Calculated properties

At the DFT-PBEsol level, HfZrTi2O8 (space group I-4m2) shows a formation energy of -3.2 eV per atom.
At the DFT-PBE level, SnInAgMg (space group F-43m, no. 216) (remark: doubtful: it includes the strain energy of another functional's geometry) shows a formation energy of 0.1 eV per atom.
At the DFT-r2SCAN level, BiTiO3 (space group R3m) (remark: doubtful: it includes the strain energy of another functional's geometry) shows a formation energy of -2.2 eV per atom.
At the MACE-MPA-0 (machine-learned potential) level, BaSeS (space group Cc, no. 9) shows a formation energy of -1.4 eV per atom.
At the PW91 level, rutile-type TeO2 (remark: doubtful: it includes the strain energy of another functional's geometry) shows a formation energy of -0.8 eV per atom. Experiment gives TeO2 (P41212) a formation enthalpy of -77.1 kcal/mol (298 K).
According to vdW-DF-cx, AuBiCl4 (space group Cmmm) (remark: doubtful: it includes the strain energy of another functional's geometry) has a formation energy of -0.7 eV per atom.
At the DFT-PBEsol level, NiGeC (space group F-43m, no. 216) shows a formation energy of 1.0 eV per atom.
At the MACE-MPA-0 (machine-learned potential) level, Nb3TaN4 (space group C2/m, no. 12) shows a formation energy of -1.0 eV per atom.
At the DFT-PBE level, WGe2 (space group I4/mmm, no. 139) shows a formation energy of 0.1 eV per atom.
According to SevenNet-0 (machine-learned potential), BiPb2ScO6 (space group Fm-3m, no. 225) has a formation energy of -1.6 eV per atom.
According to PBE+D3(BJ), Au2AgLiI8 (space group P-1, no. 2) has a formation energy of -0.6 eV per atom.
According to PET-OMat-S (machine-learned potential), IrPt3Ge2Si2 (space group Pm, no. 6) has a formation energy of -0.6 eV per atom.
According to DFT-PBE, CdZn2SnO4 (space group Pm, no. 6) has a formation energy of -1.2 eV per atom.
According to r2SCAN+rVV10, Re2O4Cl5 (space group P1, no. 1) has a formation energy of -1.2 eV per atom.
At the PET-MAD-S 1.6 (machine-learned potential) level, CaPt (space group P213) shows a formation energy of -0.8 eV per atom.
According to DFT-PBE, PbZrSr2O6 (space group Pmm2, no. 25) has a formation energy of -2.4 eV per atom.